First-principles data

GdRh₂B₂C (I4/mmm); r2SCAN; calculated density: 8.88 g/cm^3; energy relative to competing phases: -9 meV per atom; cohesive energy per atom: 6.47 eV atom⁻¹; D(EF): 0.33 per eV per atom